SevenNet-0 (machine-learned potential) predicts that GeSi2 in C2/m (-3% biaxial strain in the (001) plane) has an energy relative to the unstrained cell of 17.95 meV/atom and a mean in-plane stress, positive in tension of -4.547 GPa.

DFT-LDA gives tetragonal TiTaO₄ in P4̄2₁m ((001) in-plane biaxial strain of -2.25%, no out-of-plane cell relaxation) a density of states within about 0.4 eV of the Fermi level of 0.537 states/eV per atom, a spin polarisation near the Fermi level of 36.94 % and a largest spin moment on one atom of 0.592 μB.